When a (11-20) slab of trigonal CoCuGa3 (#156) (6.2 Å thin film) is calculated with PBE, the WF is 4.58 eV.
We ran PBE on trigonal Cu6BrCl5 (#157) and found that its volume is 20.5 Å^3/atom.